First-principles data

DFT-r2SCAN predicts that Cr₃AlB₄ in Pmmm, #47 has an α_a (300 K) of 6.8 10⁻⁶/K, a thermal expansion coefficient along the b axis at room temperature of 5.7 10⁻⁶/K and a lattice thermal expansion coefficient (1/c)(dc/dT) at room temperature of 6.9 10⁻⁶/K.

DFT-r2SCAN gives ZnGa₄As₄S in R3m, #160 a mean phonon frequency ⟨ω⟩ for Zn atoms of 135 cm-1, a mean phonon frequency ⟨ω⟩ for Ga atoms of 181 cm-1, a mean phonon frequency ⟨ω⟩ for As atoms of 188 cm-1 and a mean phonon frequency ⟨ω⟩ for S atoms of 247 cm-1.